Calculations on thermal AB-cycle ALD of WSi$_2$ (A = WCl$_6$, B = SiH$_2$I$_2$) on Si-terminated tetragonal WSi$_2$(112) (doses: 10 Pa for 2 s then 100 Pa for 10 s, with 5 s purges) with a mean-field microkinetic model on RPBE//rev-vdW-DF2 (worse than guessing on published processes) (remark: this model missed its lab check; some by-products' volatility is assumed; saturation is unsure, as dense layers rebuild the surface; no growth of WSi2; that may be false, as this functional puts deposition too far uphill; not yet steady) yield a net areal density of Si atoms added per cycle at 100 °C of -0.014 atoms/nm², a net areal density of W atoms added per cycle at 100 °C of 0.00 atoms/nm², a net areal density of Si atoms added per cycle at 300 °C of -0.24 atoms/nm² and a net areal density of W atoms added per cycle at 300 °C of -0.12 atoms/nm².